{"formula": "YFeIrSi2", "sg": "I-4m2", "case": "(001) plane strained biaxially by +1%", "xc": "HISS+SOC", "density of states N(E) averaged over approximately EF ± 0.2 eV [states/eV per atom]": 0.258, "strain energy per atom [meV atom⁻¹]": 3.519, "average in-plane stress (tensile positive) [GPa]": 3.616}
{"formula": "ZrNi8", "sg": "I4/mmm", "case": "in the unit cell of ZrIr8", "xc": "DFT (r2SCAN)", "density of states N(E) averaged over approximately EF ± 0.2 eV [states/eV per atom]": 1.189, "spin polarisation near the Fermi level [%]": -73.17, "largest local magnetic moment (spin contribution) [μB]": 0.644}
{"formula": "BaGaGeF", "sg": "P4/nmm", "xc": "WC", "remark": "doubtful", "density of states N(E) averaged over approximately EF ± 0.2 eV [states/eV per atom]": 0.116}
{"formula": "MnNi7", "sg": "I4/mmm", "case": "in the unit cell of MnFe7", "xc": "OFR2", "density of states N(E) averaged over approximately EF ± 0.2 eV [states/eV per atom]": 1.503, "spin polarisation near the Fermi level [%]": -50.52, "largest local magnetic moment (spin contribution) [μB]": 3.402}
{"formula": "PtPdSi2", "sg": "P21/m", "case": "(010) plane strained biaxially by +1.2%", "xc": "DFT-PBEsol", "density of states N(E) averaged over approximately EF ± 0.2 eV [states/eV per atom]": 0.251, "strain energy per atom [meV atom⁻¹]": 2.534, "average in-plane stress (tensile positive) [GPa]": 2.362}
{"formula": "Cr3Si-type Mo3Pt", "case": "under 20 GPa pressure", "xc": "LAK", "density of states N(E) averaged over approximately EF ± 0.2 eV [states/eV per atom]": 1.006}
{"formula": "Ca2Pt2GaSn3", "sg": "Cm", "case": "at 0.5 GPa", "xc": "vdW-DF-cx", "density of states N(E) averaged over approximately EF ± 0.2 eV [states/eV per atom]": 0.336}
{"formula": "Ni7GaAs2", "sg": "I4/mmm", "case": "(001) plane strained biaxially by +2%", "xc": "DFT (LDA)", "density of states N(E) averaged over approximately EF ± 0.2 eV [states/eV per atom]": 0.580}
{"formula": "In5P2Sb3", "sg": "Immm", "xc": "mBEEF", "density of states N(E) averaged over approximately EF ± 0.2 eV [states/eV per atom]": 0.523}
{"formula": "GeBi2Se2Te2", "sg": "R-3m", "xc": "r2SCAN+rVV10", "density of states N(E) averaged over approximately EF ± 0.2 eV [states/eV per atom]": 0.397}
{"formula": "SrMg2Hg6", "sg": "Immm", "case": "+3.6% equibiaxial strain in (001), other strain components zero", "xc": "hybrid DFT (HSE06)", "density of states N(E) averaged over approximately EF ± 0.2 eV [states/eV per atom]": 0.314, "average in-plane stress (tensile positive) [GPa]": 2.322}
{"formula": "HfTa2C", "sg": "Cmmm", "case": "uniaxial strain ∥ [100]: +3%, transverse dimensions constant", "xc": "SG4", "density of states N(E) averaged over approximately EF ± 0.2 eV [states/eV per atom]": 0.529, "average Fermi velocity [10⁵ m/s]": 4.095, "strain energy per atom [meV atom⁻¹]": 15.44, "uniaxial stress (+ tensile, − compressive) [GPa]": 10.13}
{"formula": "LuMg2La", "sg": "Fm-3m", "xc": "hybrid DFT (HSE06)", "density of states N(E) averaged over approximately EF ± 0.2 eV [states/eV per atom]": 0.776, "average Fermi velocity [10⁵ m/s]": 4.613}
{"formula": "FeCo2PtN", "sg": "P4/mmm", "case": "(001) plane strained biaxially by -2%", "xc": "TPSS", "density of states N(E) averaged over approximately EF ± 0.2 eV [states/eV per atom]": 1.143, "spin polarisation near the Fermi level [%]": -34.28, "largest local magnetic moment (spin contribution) [μB]": 1.345}
{"formula": "BaIn", "sg": "P-1", "xc": "DFT (r2SCAN)", "density of states N(E) averaged over approximately EF ± 0.2 eV [states/eV per atom]": 0.692, "shear modulus (VRH average) [GPa]": 10.94, "Young's modulus (Voigt–Reuss–Hill average) [GPa]": 28.47, "polycrystalline Poisson's ratio ν (Hill average)": 0.301, "polycrystalline P-wave velocity [km s⁻¹]": 2.660, "S-wave velocity of the polycrystalline material [km s⁻¹]": 1.419}
{"formula": "Sc2PdSi2", "sg": "C2/m", "case": "[001] axis strained uniaxially by +2.4%", "xc": "hybrid DFT (HSE06)", "remark": "doubtful: the average over energy may be far from the value at the Fermi level itself, and can even change the other way", "density of states N(E) averaged over approximately EF ± 0.2 eV [states/eV per atom]": 0.554}
{"formula": "CaPdCuGa2", "sg": "I-4m2", "case": "under 2.5 GPa pressure", "xc": "vdW-DF-C09", "density of states N(E) averaged over approximately EF ± 0.2 eV [states/eV per atom]": 0.475}
{"formula": "TiTa2NiSi4", "sg": "Pmm2", "case": "under 3 GPa pressure", "xc": "DFT (r2SCAN)", "remark": "doubtful: it relaxed to a cell whose proportions differ from the given one's by over 8%", "density of states N(E) averaged over approximately EF ± 0.2 eV [states/eV per atom]": 0.428}
{"formula": "Mo3CAs", "sg": "Cmcm", "case": "(001) plane strained biaxially by +1.5%", "xc": "rev-vdW-DF2", "density of states N(E) averaged over approximately EF ± 0.2 eV [states/eV per atom]": 0.794}
{"formula": "Pt3PdGe4", "sg": "Pm", "case": "on the lattice of Pt3NiGe4", "xc": "DFT-PBEsol", "density of states N(E) averaged over approximately EF ± 0.2 eV [states/eV per atom]": 0.247, "shear modulus (VRH average) [GPa]": 69.53, "Young's modulus (Voigt–Reuss–Hill average) [GPa]": 186.7, "polycrystalline Poisson's ratio ν (Hill average)": 0.343, "polycrystalline P-wave velocity [km s⁻¹]": 4.694, "S-wave velocity of the polycrystalline material [km s⁻¹]": 2.295}
{"formula": "ScMnPt4", "sg": "F-43m", "xc": "AM05", "density of states N(E) averaged over approximately EF ± 0.2 eV [states/eV per atom]": 0.706, "spin polarisation near the Fermi level [%]": -35.26, "largest local magnetic moment (spin contribution) [μB]": 4.334}
{"formula": "Nb6GeSb", "sg": "Pm-3", "xc": "DFT-PBEsol", "remark": "doubtful: the average over energy may be far from the value at the Fermi level itself, and can even change the other way", "density of states N(E) averaged over approximately EF ± 0.2 eV [states/eV per atom]": 1.165}
{"formula": "antiperovskite Sc3InN", "sg": "Pm-3m", "case": "under 3 GPa pressure", "xc": "HSEsol", "density of states N(E) averaged over approximately EF ± 0.2 eV [states/eV per atom]": 0.370}
{"formula": "TiZrCN", "sg": "R3m", "case": "uniaxial strain ∥ [1-100]: -2.4%, transverse dimensions constant", "xc": "hybrid DFT (HSE06)", "density of states N(E) averaged over approximately EF ± 0.2 eV [states/eV per atom]": 0.237, "average Fermi velocity [10⁵ m/s]": 8.283}
{"formula": "TaNbCo3Al3", "sg": "P4mm", "xc": "DFT (LDA)", "density of states N(E) averaged over approximately EF ± 0.2 eV [states/eV per atom]": 0.869}
{"formula": "Ag3Cu3Ga2", "sg": "Pmmm", "xc": "r2SCAN+SOC", "density of states N(E) averaged over approximately EF ± 0.2 eV [states/eV per atom]": 0.289}
{"formula": "Ti2Ta2Nb2C3", "sg": "C2/m", "case": "+1.5% uniaxial strain along [100], other dimensions held", "xc": "DFT (r2SCAN)", "density of states N(E) averaged over approximately EF ± 0.2 eV [states/eV per atom]": 0.526, "strain energy per atom [meV atom⁻¹]": 3.099, "uniaxial stress (+ tensile, − compressive) [GPa]": 4.952}
{"formula": "tetragonal TiRh", "case": "(001) plane strained biaxially by +2%", "xc": "HSEsol", "density of states N(E) averaged over approximately EF ± 0.2 eV [states/eV per atom]": 0.790, "average Fermi velocity [10⁵ m/s]": 5.498}
{"formula": "BaIrSiO6", "sg": "P312", "case": "sheared by +6.75% between the [0001] and [11-20] axes", "xc": "DFT (r2SCAN)", "density of states N(E) averaged over approximately EF ± 0.2 eV [states/eV per atom]": 0.191, "spin polarisation near the Fermi level [%]": 63.68, "largest local magnetic moment (spin contribution) [μB]": 1.517, "strain energy per atom [meV atom⁻¹]": 6.896, "shear stress τ [GPa]": 2.198}
{"formula": "Pd5In", "sg": "Cmmm", "case": "sheared by +3.6% between the [010] and [100] axes", "xc": "DFT-PBEsol", "density of states N(E) averaged over approximately EF ± 0.2 eV [states/eV per atom]": 0.907, "strain energy per atom [meV atom⁻¹]": 5.403, "shear stress τ [GPa]": 3.143}
{"formula": "Sn3Si2", "sg": "Imma", "xc": "SCAN+rVV10", "density of states N(E) averaged over approximately EF ± 0.2 eV [states/eV per atom]": 0.039}
{"formula": "K2MgCoH6", "sg": "P-3m1", "case": "under 5 GPa pressure", "xc": "r2SCAN+rVV10", "density of states N(E) averaged over approximately EF ± 0.2 eV [states/eV per atom]": 0.286}